| Compound | Symmetry | System | Theory | Result |
|---|---|---|---|---|
| La₂Ir₃CuP₄ | C222 | silver atom occupying an iridium lattice site (4-fold site), 1 in 9 | r2SCAN | near-Fermi-level density of states (DOS, window half-width ≈ 0.4 eV) 0.334 states/eV per atom |
| Hf₂Zr₂Ir₂CoNi | P-4m2 | - | r2SCAN | near-Fermi-level density of states (DOS, window half-width ≈ 0.4 eV) 0.680 states/eV per atom; spin polarisation near the Fermi level 7.45 %; highest spin magnetic moment among all atomic sites 1.735 Bohr magnetons; energy of mixing ΔE_mix (reference states: HfZrIrCo and HfZrIrNi, both in space group F-43m) 2.631 meV per atom |
| Sc₃Rh₄Ga | R-3m | neutral vacancy on the scandium sublattice (8-fold site), 32-atom cell | r2SCAN+SOC | near-Fermi-level density of states (DOS, window half-width ≈ 0.4 eV) 0.314 states/eV per atom |
| Zr3TiSeTe7 | P3m1 | neutral Te vacancy (site 4 of 7), 36-atom cell | r2SCAN+D3(BJ) | near-Fermi-level density of states (DOS, window half-width ≈ 0.4 eV) 0.493 states/eV per atom |
| Fe₃Pt₄PdNi₄ | Pm | neutral vacancy on the iron sublattice (next to 5 Ni and 7 Pt), 24-atom cell | WC | near-Fermi-level density of states (DOS, window half-width ≈ 0.4 eV) 0.847 states/eV per atom; spin polarisation near the Fermi level -39.06 %; net μ_spin per cell 24.64 Bohr magnetons; highest spin magnetic moment among all atomic sites 3.155 Bohr magnetons |
| Sc4RhZnGa2 | R-3m | neutral Ga-on-Rh antisite, 32-atom cell | HISS | near-Fermi-level density of states (DOS, window half-width ≈ 0.4 eV) 0.342 states/eV per atom |
| MgPd7Sb2As2 | C2/m | Pb substituting for As, 1 in 8 | r2SCAN+rVV10+SOC | near-Fermi-level density of states (DOS, window half-width ≈ 0.4 eV) 0.432 states/eV per atom |
| TiRhCu4 | F-43m | - | HSE06 | near-Fermi-level density of states (DOS, window half-width ≈ 0.4 eV) 0.515 states/eV per atom |
| Sc₁₂TiIn₃ | P4/mmm | aluminum atom occupying an indium lattice site (site 1 of 2), 1 in 6 | r2SCAN+SOC | near-Fermi-level density of states (DOS, window half-width ≈ 0.4 eV) 1.329 states/eV per atom |
| C15 TaCr₂ | - | lithium atom occupying a chromium lattice site, 1 in 16 | OFR2 | near-Fermi-level density of states (DOS, window half-width ≈ 0.4 eV) 0.820 states/eV per atom |
| ScCu2Si | Cmcm | As substituting for Si, 1 in 8 | PBEsol | near-Fermi-level density of states (DOS, window half-width ≈ 0.4 eV) 0.398 states/eV per atom |
| HfNbTi2O8 | Pmm2 | N substituting for O (site 8 of 8), 1 in 16 | HISS | near-Fermi-level density of states (DOS, window half-width ≈ 0.4 eV) 0.091 states/eV per atom |